DFT results

Within r2SCAN+rVV10, the 151Eu Mössbauer effect in monoclinic europic chloride (space group P2_1/m) is found to have an isomer shift against EuF3 (Eu) of -2.2 mm/s. cubic RuMnCrV (space group F-43m) was studied in r2SCAN meta-GGA, where its permittivity at 633 nm (ε1) equals 14 and its permittivity at 633 nm (ε2) equals 31. Within r2SCAN meta-GGA, Cs4Fe2S5 (space group P-1) is found to have a Curie Weiss temperature of -1220 K. hexagonal FeTaB (space group P-62m) was studied in r2SCAN meta-GGA, where its electrons per atom (filled shells, Ta 5d) equals 3.9, its band centre from the Fermi level (filled shells, Ta 5d) equals -3.38 eV, its electrons per atom (filled shells, Fe 3d) equals 6.8, its band centre from the Fermi level (filled shells, Fe 3d) equals -2.51 eV, its electrons per atom (filled shells, B 2p) equals 2.7 and its band centre from the Fermi level (filled shells, B 2p) equals -3.92 eV. tetragonal Al2VNb (space group I4/mmm) was studied in r2SCAN meta-GGA, where its nearest neighbours (Al–Al) equals 2.74 Å and its nearest neighbours (Nb–V) equals 2.74 Å. Within r2SCAN meta-GGA, orthorhombic AgCoY (space group Cmcm) is found to have a computed band gap of 0.00 eV. Within r2SCAN meta-GGA, tetragonal Zn2Ni6CN (space group P4/mmm) is found to have an electrons per atom (filled shells, N 2p) of 4.4 and a band centre from the Fermi level (filled shells, N 2p) of -6.79 eV. RaAc2Mn2O7 (space group I4/mmm) was studied in r2SCAN+U, where its magnetisation equals 0.54 T and its spin polarisation at Fermi level equals 100 %.